| formula | symmetry | functional | result |
|---|---|---|---|
| Na2LiAgI4 | Pmn21 | r²SCAN+rVV10 | field gradient Vzz (Na) -0.25 ×10²¹ V/m²; field gradient's asymmetry (Na) 0.22; quadrupole coupling size (Na) 0.630 MHz; highest NQR line (Na) 0.318 MHz; field gradient Vzz (Li) 0.007 ×10²¹ V/m²; field gradient's asymmetry (Li) 0.17 |
| In3SbTe6 | P21/m | r²SCAN+rVV10 | field gradient Vzz (Sb) -16.4 ×10²¹ V/m²; field gradient's asymmetry (Sb) 0.06; quadrupole coupling size (Sb) 216 MHz; highest NQR line (Sb) 64.6 MHz |
| LaAu5In | P4/nmm | r²SCAN | field gradient Vzz (La) -3.39 ×10²¹ V/m²; field gradient's asymmetry (La) 0.00; quadrupole coupling size (La) 16.9 MHz; highest NQR line (La) 3.61 MHz; field gradient Vzz (In) -6.19 ×10²¹ V/m²; field gradient's asymmetry (In) 0.00 |
| RbAgBiBr6 | C2 | r²SCAN+rVV10 | field gradient Vzz (Bi) 14.9 ×10²¹ V/m²; field gradient's asymmetry (Bi) 0.50; quadrupole coupling size (Bi) 152 MHz; highest NQR line (Bi) 24.9 MHz |
| Zr6RuBi2 | P-62m | r²SCAN | field gradient Vzz (Ru) 18.1 ×10²¹ V/m²; field gradient's asymmetry (Ru) 0.00; quadrupole coupling size (Ru) 201 MHz; highest NQR line (Ru) 60.2 MHz; field gradient Vzz (Bi) 1.27 ×10²¹ V/m²; field gradient's asymmetry (Bi) 0.00 |
| Ca2ZnHfS5 | Cmc21 | r²SCAN | field gradient Vzz (Zn) 6.74 ×10²¹ V/m²; field gradient's asymmetry (Zn) 0.60; quadrupole coupling size (Zn) 19.9 MHz; highest NQR line (Zn) 5.62 MHz; field gradient Vzz (Hf) -9.15 ×10²¹ V/m²; field gradient's asymmetry (Hf) 0.57 |
| HfNiGa | P-62c | r²SCAN | field gradient Vzz (Hf) 10.5 ×10²¹ V/m²; field gradient's asymmetry (Hf) 0.75; quadrupole coupling size (Hf) 857 MHz; highest NQR line (Hf) 173 MHz; field gradient Vzz (Ga) 2.97 ×10²¹ V/m²; field gradient's asymmetry (Ga) 0.99 |
| LiTlRuBr6 | P312 | r²SCAN+rVV10 | field gradient Vzz (Ru) -18.7 ×10²¹ V/m²; field gradient's asymmetry (Ru) 0.00; quadrupole coupling size (Ru) 207 MHz; highest NQR line (Ru) 62.2 MHz; field gradient Vzz (Br) 36.7 ×10²¹ V/m²; field gradient's asymmetry (Br) 0.34 |
| Sr2Mn3(HPO4)2(PO4)2 | P21/c | r²SCAN+U | field gradient Vzz (Sr) 4.74 ×10²¹ V/m²; field gradient's asymmetry (Sr) 0.60; quadrupole coupling size (Sr) 35.0 MHz; highest NQR line (Sr) 5.66 MHz; field gradient Vzz (H) 1.94 ×10²¹ V/m²; field gradient's asymmetry (H) 0.13 |
| MgCoZn11 | C2/m | r²SCAN | field gradient Vzz (Mg) -0.71 ×10²¹ V/m²; field gradient's asymmetry (Mg) 0.41; quadrupole coupling size (Mg) 3.44 MHz; highest NQR line (Mg) 1.00 MHz; field gradient Vzz (Co) -1.40 ×10²¹ V/m²; field gradient's asymmetry (Co) 0.80 |
| RbCdAsO4 | P21/m | r²SCAN | field gradient Vzz (As) 3.86 ×10²¹ V/m²; field gradient's asymmetry (As) 0.17; quadrupole coupling size (As) 29.0 MHz; highest NQR line (As) 14.6 MHz |
| Ni2Rh6Pd | C2/m | r²SCAN | field gradient Vzz (Ni) 1.02 ×10²¹ V/m²; field gradient's asymmetry (Ni) 0.11; quadrupole coupling size (Ni) 4.01 MHz; highest NQR line (Ni) 2.01 MHz; field gradient Vzz (Pd) 0.70 ×10²¹ V/m²; field gradient's asymmetry (Pd) 0.78 |
| Na3GaCr2Se6 | C2/m | r²SCAN | field gradient Vzz (Ga) 0.67 ×10²¹ V/m²; field gradient's asymmetry (Ga) 0.18; quadrupole coupling size (Ga) 2.75 MHz; highest NQR line (Ga) 1.38 MHz; field gradient Vzz (Cr) 0.66 ×10²¹ V/m²; field gradient's asymmetry (Cr) 0.07 |
| tungsten trioxide | Cmcm | r²SCAN | field gradient Vzz (W) -15.0 ×10²¹ V/m²; field gradient's asymmetry (W) 0.90 |
| GePSe | Pnna | r²SCAN+rVV10 | field gradient Vzz (P) -7.53 ×10²¹ V/m²; field gradient's asymmetry (P) 0.42; field gradient Vzz (Se) -36.6 ×10²¹ V/m²; field gradient's asymmetry (Se) 0.26 |
| K3MgMn2Cl9 | P-3m1 | r²SCAN+U+rVV10 | field gradient Vzz (Mg) 0.012 ×10²¹ V/m²; field gradient's asymmetry (Mg) 0.00; quadrupole coupling size (Mg) 0.057 MHz; highest NQR line (Mg) 0.017 MHz; field gradient Vzz (Mn) -0.011 ×10²¹ V/m²; field gradient's asymmetry (Mn) 0.00 |